Calculated properties

We ran HSE06 on oxygen-vacancy–nitrogen complex near the interface of an amorphous ZrO₂ film on amorphous Al₂O₃ (0.1 Å from interface 1 on the amorphous Al₂O₃ side) (remark: one site in one model; a metastable level; this method missed its lab check) and found that its (+2/+1) charge transition level above the VBM of amorphous ZrO₂ is 1.95 eV and its (+1/0) charge transition level above the VBM of amorphous ZrO₂ is 1.93 eV. When an O vacancy with added 2 H near the interface of amorphous ZrO2 on amorphous SiO2 (1.2 Å into the amorphous ZrO2 from interface 1) is calculated with HSE06 (remark: one site in one model; the passivant doesn't stay bonded at the defect; the defect moves or rebonds away from this site; a nearby site is lower; a lower state of another sort isn't counted; this method missed its lab check), the (+4/+2) charge transition level above the VBM of amorphous ZrO₂ is 3.03 eV.